First-principles data

formula; case; method; remark; quadrupole coupling C_Q of ¹⁷O [MHz]
amorphous InGaZnO4 (cooled at 3 K/ps); "O atom (bonded to 1 In and 4 Zn; 3.52 Å from the defect) at an O vacancy (charge 0; the missing O was bonded to 2 In and 1 Zn; nearest metals Zn at 1.6 Å, In at 1.9 Å, In at 1.9 Å, Ga at 3.3 Å and Zn at 3.6 Å)"; LAK on r²SCAN geometries; "such values missed their lab check; a learned potential made the glass"; -2.37